Relaxed structures from a DFT study of O on C's site in C (Fd-3m)

They can include metastable forms, forms that only their symmetry keeps from distorting, and reference structures, such as a clean host or a free molecule. Many lattices were held, and may come from another functional. Learned potentials proposed many of the starting structures, and made any amorphous part.

A supercell with the defect (95 C and 1 O atoms, charge -2), relaxed in r2SCAN:
96
Lattice="-7.1196 3.5598 3.5598 -7.1196 -5.3397 1.7799 0 1.7799 8.8994" pbc="T T T"
C -3.991 -2.234 1.297
C -2.213 -0.435 1.314
C -4.892 -3.14 2.173
C -3.095 -1.337 2.179
C -4.895 0.464 2.181
C -1.331 0.453 2.222
C -5.771 -2.216 2.967
C -4.017 -0.463 2.981
C -7.544 -3.986 3.11
C -7.537 -0.447 3.129
C -5.779 1.321 3.121
C -2.238 1.318 3.114
O -4.928 -1.321 3.546
C -10.236 -3.119 4.006
C -6.634 -3.074 3.999
C -8.444 -1.336 4.009
C -3.16 0.396 4.005
C -8.459 2.238 4.001
C -4.896 2.215 4.007
C -6.673 0.447 4.055
C -11.122 -2.231 4.897
C -7.546 -2.212 4.896
C -2.242 -0.465 4.896
C -9.341 -0.446 4.896
C -4.021 1.311 4.897
C -7.581 1.354 4.888
C -5.782 3.118 4.896
C -5.936 -0.288 5.085
C -8.457 -3.119 5.782
C -13.79 -1.334 5.78
C -10.236 -1.334 5.788
C -6.681 -1.301 5.808
C -8.468 0.446 5.793
C -4.93 0.449 5.808
C -1.342 0.438 5.778
C -6.677 2.236 5.79
C -3.123 2.216 5.78
C -7.562 -4.006 6.672
C -9.346 -2.23 6.677
C -5.78 -2.219 6.669
C -7.59 -0.457 6.701
C -4.006 -0.45 6.669
C -11.124 -0.435 6.674
C -9.356 1.336 6.674
C -2.225 1.329 6.669
C -5.775 1.365 6.702
C -7.562 3.123 6.673
C -6.669 -3.117 7.562
C -8.465 -1.352 7.584
C -12.014 -1.325 7.561
C -4.896 -1.336 7.557
C -10.237 0.444 7.603
C -3.118 0.438 7.557
C -6.684 0.45 7.569
C -8.465 2.226 7.559
C -4.902 2.248 7.577
C -6.671 4.02 7.558
C -7.557 -2.239 8.447
C -9.338 -0.469 8.449
C -5.785 -0.447 8.444
C -7.57 1.338 8.449
C -4.002 1.341 8.446
C -11.124 -2.223 8.453
C -12.883 -0.421 8.452
C -5.781 3.132 8.459
C -10.965 1.188 8.626
C -8.453 -3.12 9.341
C -10.241 -1.337 9.347
C -6.677 -1.343 9.33
C -8.463 0.443 9.337
C -4.896 0.445 9.323
C -6.683 2.233 9.33
C -3.116 2.232 9.338
C -11.978 0.449 9.358
C -10.231 2.187 9.362
C -9.342 -2.225 10.229
C -5.778 -2.241 10.209
C -7.578 -0.444 10.207
C -5.792 1.344 10.199
C -7.56 3.112 10.236
C -4.006 3.122 10.221
C -11.136 -0.46 10.258
C -9.315 1.344 10.265
C -12.015 -1.337 11.135
C -8.454 -1.331 11.119
C -10.23 0.441 11.133
C -6.699 0.444 11.072
C -8.428 2.219 11.146
C -6.672 3.999 11.127
C -12.898 -0.452 12.012
C -9.337 -0.445 12.02
C -11.117 1.329 12.009
C -9.333 3.115 12.01
C -7.56 4.892 12.011
C -12.013 0.433 12.894
C -10.228 2.219 12.889

A supercell with the defect (95 C and 1 O atoms, charge -2), relaxed in HSE06:
96
Lattice="-7.1196 3.5598 3.5598 -7.1196 -5.3397 1.7799 0 1.7799 8.8994" pbc="T T T"
C -3.991 -2.234 1.297
C -2.213 -0.434 1.313
C -4.891 -3.141 2.171
C -3.094 -1.337 2.177
C -4.896 0.464 2.18
C -1.331 0.453 2.222
C -5.769 -2.213 2.967
C -4.02 -0.466 2.981
C -7.544 -3.985 3.111
C -7.538 -0.446 3.129
C -5.78 1.322 3.121
C -2.238 1.318 3.115
O -4.923 -1.325 3.533
C -10.236 -3.12 4.006
C -6.633 -3.072 3.998
C -8.443 -1.336 4.009
C -3.161 0.396 4.004
C -8.46 2.24 4.001
C -4.897 2.215 4.007
C -6.674 0.449 4.054
C -11.122 -2.231 4.897
C -7.546 -2.212 4.897
C -2.242 -0.465 4.897
C -9.341 -0.446 4.896
C -4.022 1.312 4.897
C -7.582 1.355 4.888
C -5.782 3.118 4.896
C -5.938 -0.285 5.086
C -8.457 -3.12 5.782
C -13.79 -1.334 5.78
C -10.236 -1.335 5.788
C -6.683 -1.302 5.81
C -8.467 0.446 5.793
C -1.342 0.438 5.778
C -4.929 0.451 5.81
C -6.677 2.235 5.789
C -3.123 2.215 5.779
C -7.562 -4.006 6.672
C -9.346 -2.23 6.677
C -5.78 -2.22 6.669
C -7.591 -0.458 6.702
C -11.124 -0.435 6.674
C -4.006 -0.45 6.669
C -9.356 1.336 6.674
C -2.225 1.33 6.669
C -5.775 1.365 6.703
C -7.563 3.123 6.674
C -6.669 -3.118 7.562
C -8.464 -1.353 7.584
C -12.014 -1.326 7.561
C -4.896 -1.336 7.557
C -10.235 0.442 7.602
C -6.684 0.45 7.569
C -3.118 0.439 7.558
C -8.465 2.226 7.559
C -4.902 2.248 7.578
C -6.671 4.02 7.558
C -7.558 -2.239 8.448
C -9.338 -0.469 8.449
C -5.785 -0.447 8.444
C -7.571 1.337 8.449
C -4.002 1.341 8.446
C -11.124 -2.223 8.454
C -12.883 -0.421 8.452
C -5.782 3.132 8.459
C -10.963 1.185 8.629
C -8.453 -3.12 9.341
C -10.241 -1.337 9.348
C -6.677 -1.343 9.33
C -8.463 0.444 9.337
C -4.896 0.445 9.323
C -6.683 2.233 9.33
C -3.116 2.232 9.338
C -11.979 0.446 9.361
C -10.229 2.189 9.365
C -9.342 -2.225 10.229
C -5.779 -2.242 10.209
C -7.578 -0.444 10.207
C -5.792 1.344 10.199
C -7.561 3.113 10.236
C -4.006 3.123 10.221
C -11.136 -0.461 10.258
C -9.315 1.344 10.265
C -12.014 -1.338 11.135
C -8.454 -1.331 11.119
C -10.23 0.441 11.133
C -6.7 0.444 11.071
C -8.428 2.219 11.146
C -6.672 4 11.127
C -12.899 -0.452 12.013
C -9.337 -0.445 12.02
C -11.118 1.329 12.008
C -9.334 3.116 12.01
C -7.56 4.893 12.011
C -12.013 0.433 12.894
C -10.228 2.219 12.889

A supercell with the defect (95 C and 1 O atoms, charge -2), relaxed in PBEsol:
96
Lattice="-7.1196 3.5598 3.5598 -7.1196 -5.3397 1.7799 0 1.7799 8.8994" pbc="T T T"
C -3.991 -2.234 1.298
C -2.215 -0.434 1.315
C -4.891 -3.138 2.175
C -3.096 -1.338 2.181
C -4.896 0.463 2.182
C -1.331 0.453 2.222
C -5.774 -2.218 2.971
C -4.014 -0.461 2.987
C -7.544 -3.986 3.11
C -7.536 -0.447 3.127
C -5.779 1.321 3.119
C -2.238 1.318 3.114
O -4.937 -1.313 3.569
C -10.236 -3.119 4.005
C -6.636 -3.075 3.998
C -8.444 -1.337 4.009
C -3.159 0.397 4.003
C -8.46 2.239 4.001
C -4.896 2.215 4.006
C -6.675 0.45 4.051
C -11.122 -2.231 4.896
C -7.547 -2.215 4.896
C -2.241 -0.463 4.896
C -9.341 -0.446 4.896
C -4.019 1.312 4.896
C -7.58 1.353 4.888
C -5.781 3.118 4.896
C -5.94 -0.284 5.088
C -8.458 -3.12 5.781
C -13.79 -1.334 5.78
C -10.235 -1.335 5.787
C -6.683 -1.305 5.809
C -8.467 0.445 5.792
C -1.341 0.438 5.778
C -4.925 0.451 5.809
C -6.677 2.236 5.789
C -3.122 2.217 5.78
C -7.561 -4.007 6.672
C -9.345 -2.23 6.677
C -5.781 -2.22 6.669
C -7.59 -0.457 6.7
C -11.123 -0.435 6.672
C -4.005 -0.449 6.668
C -9.356 1.335 6.673
C -2.224 1.33 6.669
C -5.775 1.365 6.7
C -7.562 3.122 6.673
C -6.669 -3.118 7.562
C -8.465 -1.354 7.583
C -12.014 -1.326 7.56
C -4.896 -1.336 7.556
C -10.235 0.442 7.599
C -6.684 0.45 7.568
C -3.117 0.439 7.557
C -8.465 2.226 7.559
C -4.901 2.248 7.578
C -6.671 4.019 7.558
C -7.556 -2.24 8.447
C -9.339 -0.469 8.448
C -5.784 -0.447 8.443
C -7.57 1.337 8.448
C -4.001 1.341 8.446
C -11.123 -2.223 8.453
C -12.885 -0.422 8.451
C -5.781 3.131 8.459
C -10.961 1.185 8.625
C -8.453 -3.12 9.341
C -10.241 -1.337 9.347
C -6.677 -1.343 9.329
C -8.463 0.444 9.336
C -4.895 0.444 9.323
C -6.682 2.232 9.33
C -3.117 2.232 9.338
C -11.982 0.447 9.358
C -10.229 2.191 9.362
C -9.342 -2.225 10.229
C -5.779 -2.24 10.21
C -7.578 -0.444 10.206
C -5.791 1.343 10.2
C -7.56 3.112 10.236
C -4.005 3.122 10.221
C -11.136 -0.458 10.256
C -9.316 1.344 10.263
C -12.016 -1.338 11.135
C -8.454 -1.331 11.118
C -10.231 0.442 11.132
C -6.699 0.444 11.072
C -8.428 2.219 11.146
C -6.672 4 11.127
C -12.898 -0.452 12.012
C -9.337 -0.445 12.019
C -11.117 1.329 12.008
C -9.333 3.115 12.01
C -7.56 4.892 12.011
C -12.012 0.434 12.894
C -10.228 2.219 12.889

A supercell with the defect (95 C and 1 O atoms, charge -2), relaxed in RPBE:
96
Lattice="-7.1196 3.5598 3.5598 -7.1196 -5.3397 1.7799 0 1.7799 8.8994" pbc="T T T"
C -3.991 -2.234 1.298
C -2.215 -0.434 1.315
C -4.891 -3.139 2.176
C -3.096 -1.338 2.181
C -4.896 0.463 2.182
C -1.331 0.453 2.222
C -5.776 -2.22 2.971
C -4.012 -0.459 2.987
C -7.545 -3.987 3.11
C -7.537 -0.447 3.127
C -5.78 1.321 3.119
C -2.237 1.318 3.114
O -4.937 -1.313 3.576
C -10.236 -3.119 4.005
C -6.636 -3.076 3.997
C -8.444 -1.337 4.008
C -3.158 0.398 4.002
C -8.46 2.239 4.001
C -4.896 2.215 4.006
C -6.675 0.45 4.051
C -11.122 -2.231 4.896
C -7.547 -2.215 4.895
C -2.241 -0.463 4.895
C -9.341 -0.446 4.896
C -4.019 1.312 4.896
C -7.58 1.354 4.888
C -5.782 3.118 4.896
C -5.942 -0.283 5.089
C -8.457 -3.12 5.781
C -13.79 -1.334 5.779
C -10.235 -1.335 5.787
C -6.682 -1.304 5.809
C -8.467 0.445 5.792
C -1.342 0.438 5.777
C -4.926 0.45 5.808
C -6.677 2.236 5.789
C -3.122 2.216 5.779
C -7.561 -4.006 6.672
C -9.345 -2.23 6.677
C -5.781 -2.22 6.668
C -7.589 -0.458 6.7
C -11.123 -0.435 6.672
C -4.005 -0.449 6.668
C -9.356 1.335 6.673
C -2.225 1.33 6.669
C -5.775 1.365 6.7
C -7.562 3.123 6.673
C -6.668 -3.118 7.561
C -8.465 -1.354 7.583
C -12.014 -1.326 7.56
C -4.896 -1.336 7.556
C -10.235 0.442 7.599
C -6.684 0.45 7.568
C -3.118 0.439 7.557
C -8.465 2.226 7.559
C -4.901 2.248 7.578
C -6.671 4.019 7.557
C -7.556 -2.24 8.447
C -9.338 -0.469 8.448
C -5.784 -0.447 8.443
C -7.569 1.337 8.448
C -4.001 1.341 8.446
C -11.123 -2.223 8.453
C -12.885 -0.422 8.451
C -5.781 3.131 8.459
C -10.96 1.184 8.626
C -8.453 -3.12 9.341
C -10.241 -1.337 9.347
C -6.677 -1.343 9.33
C -8.463 0.444 9.336
C -4.895 0.444 9.323
C -6.682 2.232 9.33
C -3.117 2.232 9.338
C -11.981 0.448 9.358
C -10.23 2.19 9.362
C -9.342 -2.225 10.229
C -5.779 -2.24 10.21
C -7.578 -0.444 10.206
C -5.791 1.343 10.201
C -7.56 3.112 10.235
C -4.005 3.122 10.221
C -11.136 -0.459 10.256
C -9.316 1.344 10.263
C -12.016 -1.338 11.135
C -8.454 -1.331 11.118
C -10.231 0.442 11.132
C -6.699 0.444 11.073
C -8.428 2.219 11.146
C -6.672 4 11.127
C -12.898 -0.452 12.012
C -9.337 -0.445 12.019
C -11.117 1.329 12.008
C -9.334 3.115 12.01
C -7.56 4.893 12.011
C -12.012 0.434 12.894
C -10.228 2.219 12.889
